DFT-r2SCAN predicts that InGaAlAs3 in Imm2 has a formation enthalpy of -0.5 eV atom⁻¹.
DFT (LDA) gives molybdenum mononitride in P63/mmc a formation enthalpy of -0.8 eV atom⁻¹. In experiments on MoN (phase not stated), the formation enthalpy is -70 kJ/mol, or -0.363 eV/atom.
PET-OMat-S (machine-learned potential) predicts that CuCaAlAs2 in Pmmm has a formation enthalpy of -0.1 eV atom⁻¹.
optB88-vdW predicts that ordered Sc2Se0.5Te2.5 in R-3m has a formation enthalpy of -1.4 eV atom⁻¹.
r2SCAN+D3(BJ) gives Ga2AlSb3 in P3m1 a formation enthalpy of -0.2 eV atom⁻¹.
DFT (LDA) predicts that HfZr2S6 in Immm (remark: doubtful: it includes the strain energy of another functional's geometry) has a formation enthalpy of -1.6 eV atom⁻¹.
MACE-MPA-0+D3(BJ) (machine-learned potential) gives Bi2Te2S in R-3m a formation enthalpy of -0.4 eV atom⁻¹.
DFT-PBE gives Ta7WC6Si2 in Cm a formation enthalpy of -0.3 eV atom⁻¹.
LAK gives WGeSi in I4mm (remark: doubtful: it includes the strain energy of another functional's geometry) a formation enthalpy of 0.0 eV atom⁻¹.
revTPSS gives WMoO5 in I4mm (remark: doubtful: it includes the strain energy of another functional's geometry) a formation enthalpy of -1.7 eV atom⁻¹.
LAK gives CrMoO6 in P4/mmm (remark: doubtful: it includes the strain energy of another functional's geometry) a formation enthalpy of -1.6 eV atom⁻¹.
DFT-PBEsol gives Na2PO8Br in P3 (remark: doubtful) a formation enthalpy of -0.9 eV atom⁻¹.